When the Cs2PbF2Cl2 (100) surface in I4/mmm (slab thickness = 7.3 Å) is calculated with r2SCAN, the electron affinity (EA) is 1.31 eV.